DFT results

| Compound | System | Functional | Remark | Result |
|---|---|---|---|---|
| subsurface Si (interstitial) at stepped Mo(321) | 1.8 Si atoms/nm², lowest-energy site 2.15–4.3 Å below the surface | rev-vdW-DF2 | metastable, as a structure with a displaced host atom lies over 1 eV lower | greatest distance moved by a host atom 0.75 angstrom; deformation energy E_def of the host lattice 4.62 eV |
| adsorbed Si on the stepped (211) face of Rh | 1.4 Si/nm², most stable site | rev-vdW-DF2 | - | greatest distance moved by a host atom 0.17 angstrom; deformation energy E_def of the host lattice 0.18 eV |
| transition state for diffusion of O into the Si-terminated hexagonal MoSi2(10-11) surface | most weakly held atom of an adsorbed O layer, 5.6 atoms per nm² (4 per cell), remainder left on the surface, between the shallow (≤ 2.15 Å) and deeper (2.15–4.3 Å) minima, both lowest-energy sites | rev-vdW-DF2 | - | maximum host-atom displacement induced by all O atoms in the cell 1.15 angstrom; substrate distortion energy E_dist per cell from all oxygen atoms combined 3.24 eV |
| subsurface interstitial O under the stepped Ru(10-15) surface | the most weakly bound atom of an adsorbed layer of 14.8 O atoms/nm² (15 per cell), with the others left on the surface, most stable site 2.15 to 4.3 Å deep | rev-vdW-DF2 | - | maximum host-atom displacement induced by all O atoms in the cell 0.48 angstrom; substrate distortion energy E_dist per cell from all oxygen atoms combined 3.65 eV |
| the transition state for diffusion of N into the Al-terminated Al3Ti(110) surface | the most weakly bound atom of an adsorbed layer of 5.7 N atoms/nm² (4 per cell), with the others left on the surface, between its most stable site on the surface and that up to 2.15 Å deep | rev-vdW-DF2 | - | maximum host-atom displacement induced by all N atoms in the cell 0.71 angstrom; substrate distortion energy E_dist per cell from all nitrogen atoms combined 2.54 eV |
| subsurface F interstitial in Ti₅Si₃(0001) (Si/Ti termination) | F coverage 10.4 atoms/nm² (5 per cell), most weakly bound atom at its most stable site 2.15–4.3 Å below the surface, the rest staying adsorbed | rev-vdW-DF2 | - | maximum host-atom displacement induced by all F atoms in the cell 0.48 angstrom; substrate distortion energy E_dist per cell from all fluorine atoms combined 1.71 eV |